DFT results

## tantalum niobium sulfide TaNbS₈ (space group P422)
SevenNet-l3i5 (machine-learned potential) results
shear modulus (VRH average): 29.15 GPa
VRH Young's modulus: 74.28 GPa
largest normal-mode wavenumber at the simulation cell's Brillouin-zone center: 300.4 cm⁻¹
ν_VRH: 0.274
longitudinal wave velocity of the polycrystalline aggregate: 4.519 km/s
transverse sound velocity v_t of the polycrystalline aggregate: 2.520 km/s

## Ge₅SnSiC₅ (space group Pm)
PET-OMat-S (machine-learned potential) results
shear modulus (VRH average): 71.73 GPa
VRH Young's modulus: 178.9 GPa
largest normal-mode wavenumber at the simulation cell's Brillouin-zone center: 812.2 cm⁻¹
ν_VRH: 0.247
longitudinal wave velocity of the polycrystalline aggregate: 6.234 km/s
transverse sound velocity v_t of the polycrystalline aggregate: 3.614 km/s

## hafnium zirconium silicide HfZrSi₂ (space group Pmc2₁)
PET-MAD-S 1.6 (machine-learned potential) results
shear modulus (VRH average): 89.84 GPa
VRH Young's modulus: 220.2 GPa

## NaBiTiSnO₆ (space group R3)
MACE-MPA-0 (machine-learned potential) results
shear modulus (VRH average): 65.97 GPa
VRH Young's modulus: 168.0 GPa
C11: 232.9 GPa
C12: 105.1 GPa
C13: 67.61 GPa
C33: 184.0 GPa